* Ag8Te3Se (P1): r²SCAN+SOC (remark: The undoped crystal's own electrons and holes change the coefficient by 10 μV/K or more up to 10¹⁹ per cm³ at 600 K and up to 10²⁰ at 900 K, and the second set's often at heavier doping and lower temperature too. Those values, of which some even have their sign reversed, hang on the gap, and on giving electrons and holes the same relaxation time. r2SCAN usually makes a gap too narrow. HSE06 gives these bands a gap of 0.56 eV) intrinsic S(300 K) along the σ_max axis -456 uV/K, intrinsic S(600 K) along the σ_max axis -254 uV/K, intrinsic S(900 K) along the σ_max axis -193 uV/K, Seebeck coeff. (intrinsic, 2nd most conductive direction, 300 K) -137 uV/K, Seebeck coeff. (intrinsic, 2nd most conductive direction, 600 K) -76 uV/K, Seebeck coeff. (intrinsic, 2nd most conductive direction, 900 K) -63 uV/K
* K2PdBr4 (No. 123): r²SCAN+SOC (remark: The undoped crystal's own electrons and holes change the coefficient by 10 μV/K or more up to 10¹⁸ per cm³ at 900 K, and the second set's often at heavier doping and lower temperature too. Those values hang on the gap, and on giving electrons and holes the same relaxation time. r2SCAN usually makes a gap too narrow. HSE06 gives these bands a gap of 2.42 eV) intrinsic Seebeck coefficient at 900 K with DOS scattering -746 uV/K